Computed values

β-SnSe
functional: r²SCAN with spin–orbit coupling
VB spin splitting: 0.00 meV
linear spin-splitting coefficient for holes: 0.00 eV Å
spin splitting of the conduction band: 0.00 meV
conduction-band spin-splitting coefficient α: 0.00 eV Å